1. Pd6AgSb (space group P4/mmm): r2SCAN resistivity times mean free path along worst axis 12.2 ×10⁻¹⁶ Ω m²
2. Y5Pd4Cu (space group P4/mmm): r2SCAN resistivity times mean free path along worst axis 12.4 ×10⁻¹⁶ Ω m²